crystal, symmetry, case, functional, result
Al4CuRh3, Pmmm, "V_Al× (next to 4 Cu and 4 Rh), 32 atoms per supercell", PBEsol, density of states within about 0.4 eV of the Fermi level 0.398 states/eV per atom
rock-salt TaC, Fm-3m, "Y substituting for Ta, 1 in 16", optPBE-vdW, density of states within about 0.4 eV of the Fermi level 0.326 states/eV per atom
InGaAsSb, P4mm, -, HSE06, density of states within about 0.4 eV of the Fermi level 0.308 states/eV per atom
ε-Al8Fe5, -, "Os_Fe (13-fold site), substituted fraction x = 1/10", MS-PBEl, density of states within about 0.4 eV of the Fermi level 0.363 states/eV per atom; spin polarisation near the Fermi level -39.18 %; largest spin moment on one atom 2.282 μB
Ga2TaTi3C2, P3m1, "N_C (next to 6 Ti), substituted fraction x = 1/8", PBEsol, density of states within about 0.4 eV of the Fermi level 0.332 states/eV per atom
AgPd4Sr, F-43m, -, LDA, density of states within about 0.4 eV of the Fermi level 0.624 states/eV per atom
Cr8TaZr3, Cm, "Mo_Zr (next to 12 Cr, 3 Ta and 1 Zr), substituted fraction x = 1/9", vdW-DF-cx, density of states within about 0.4 eV of the Fermi level 0.818 states/eV per atom
InHf2N, R-3m, -, SCAN+rVV10, density of states within about 0.4 eV of the Fermi level 0.367 states/eV per atom
TiZrHf2Si8, C222, -, SCAN, density of states within about 0.4 eV of the Fermi level 0.307 states/eV per atom
AlCo4Ti3, Fmmm, -, PBEsol, density of states within about 0.4 eV of the Fermi level 0.919 states/eV per atom; spin polarisation near the Fermi level 18.70 %; largest spin moment on one atom 0.707 μB
A15 V3Sb, -, "Bi_Sb, substituted fraction x = 1/8", HSE06, density of states within about 0.4 eV of the Fermi level 0.345 states/eV per atom
Hf12Te3S, P1, -, HSE06, density of states within about 0.4 eV of the Fermi level 0.469 states/eV per atom; energy of mixing from Hf3Te and Hf3S in the I-4 structure 18.50 meV/atom